DFT results

formula & symmetry & system & method & result \\
\hline
CuAu-ordered AlGaAs$_2$ & P$\bar{4}$m2 & - & r2SCAN+rVV10 & crystallographic density D$_x$ 4.52 g/cm^3; E$_{compound}$ − E$_{competing}$ phases 4 meV/atom; atomisation energy per atom 3.74 eV atom⁻¹ \\
La3HgN & Pm-3m & - & r²SCAN & crystallographic density D$_x$ 7.89 g/cm^3; E$_{compound}$ − E$_{competing}$ phases 31 meV/atom; atomisation energy per atom 4.32 eV atom⁻¹; electronic density of states at the Fermi level N(E$_F$) 0.76 per eV per atom \\
Be$_9$Zn$_{23}$O$_{32}$ & P$\bar{4}$ & nonmagnetic calculation & HSE & crystallographic density D$_x$ 5.33 g/cm^3 \\
Mg8Be7SnTe16 & I-4 & - & HSEsol & crystallographic density D$_x$ 4.45 g/cm^3; E$_{compound}$ − E$_{competing}$ phases 85 meV/atom \\
Sn$_{16}$In$_{31}$HfS$_{16}$ & P2 & - & r2SCAN+rVV10 & crystallographic density D$_x$ 5.25 g/cm^3; E$_{compound}$ − E$_{competing}$ phases 125 meV/atom; atomisation energy per atom 3.30 eV atom⁻¹; electronic density of states at the Fermi level N(E$_F$) 0.03 per eV per atom \\
Ga$_3$AsTe$_3$ & Cm & - & r2SCAN+rVV10 & crystallographic density D$_x$ 5.59 g/cm^3; E$_{compound}$ − E$_{competing}$ phases 22 meV/atom; atomisation energy per atom 3.19 eV atom⁻¹ \\
Rb3In2Bi3 & Cmcm & - & r2SCAN+rVV10 & crystallographic density D$_x$ 6.05 g/cm^3; E$_{compound}$ − E$_{competing}$ phases 14 meV/atom; atomisation energy per atom 2.36 eV atom⁻¹; electronic density of states at the Fermi level N(E$_F$) 0.06 per eV per atom \\
Zn$_4$CdTe$_5$ & P3m1 & - & r2SCAN+rVV10 & crystallographic density D$_x$ 5.73 g/cm^3; E$_{compound}$ − E$_{competing}$ phases 18 meV/atom; atomisation energy per atom 2.57 eV atom⁻¹ \\
CuHgInTe3 & Cm & - & r2SCAN+rVV10 & crystallographic density D$_x$ 6.70 g/cm^3; E$_{compound}$ − E$_{competing}$ phases 4 meV/atom; atomisation energy per atom 2.76 eV atom⁻¹; electronic density of states at the Fermi level N(E$_F$) 0.00 per eV per atom \\
rock-salt YTe & Fm-3m & - & r2SCAN+rVV10 & crystallographic density D$_x$ 6.22 g/cm^3; E$_{compound}$ − E$_{competing}$ phases 35 meV/atom; atomisation energy per atom 4.97 eV atom⁻¹; electronic density of states at the Fermi level N(E$_F$) 0.56 per eV per atom \\
Pt$_2$TlSe$_3$ & P$\bar{3}$m1 & - & r2SCAN+rVV10 & crystallographic density D$_x$ 10.00 g/cm^3; E$_{compound}$ − E$_{competing}$ phases -63 meV/atom; atomisation energy per atom 4.28 eV atom⁻¹ \\
Pr$_6$P$_5$ & C2/m & - & r2SCAN+rVV10 & crystallographic density D$_x$ 5.35 g/cm^3; E$_{compound}$ − E$_{competing}$ phases -8 meV/atom; electronic density of states at the Fermi level N(E$_F$) 0.43 per eV per atom \\
TlCu$_2$Th$_2$ & Cmmm & - & r²SCAN & crystallographic density D$_x$ 11.33 g/cm^3; E$_{compound}$ − E$_{competing}$ phases -11 meV/atom; atomisation energy per atom 4.58 eV atom⁻¹; electronic density of states at the Fermi level N(E$_F$) 0.84 per eV per atom \\
CuHg2BSe4 & I-4 & - & r²SCAN & crystallographic density D$_x$ 7.33 g/cm^3; E$_{compound}$ − E$_{competing}$ phases 39 meV/atom; atomisation energy per atom 2.84 eV atom⁻¹ \\
Pt$_2$Hf$_3$Mg & Fd$\bar{3}$m & - & r²SCAN & crystallographic density D$_x$ 13.79 g/cm^3; E$_{compound}$ − E$_{competing}$ phases 89 meV/atom; atomisation energy per atom 6.12 eV atom⁻¹; electronic density of states at the Fermi level N(E$_F$) 0.80 per eV per atom \\
In$_5$AsP$_4$ & I$\bar{4}$ & - & r2SCAN+rVV10 & crystallographic density D$_x$ 4.94 g/cm^3; E$_{compound}$ − E$_{competing}$ phases 1 meV/atom; atomisation energy per atom 3.40 eV atom⁻¹ \\
Y$_2$SrTe$_4$ & P2/m & - & r2SCAN+rVV10 & crystallographic density D$_x$ 5.06 g/cm^3; E$_{compound}$ − E$_{competing}$ phases 17 meV/atom; atomisation energy per atom 4.72 eV atom⁻¹ \\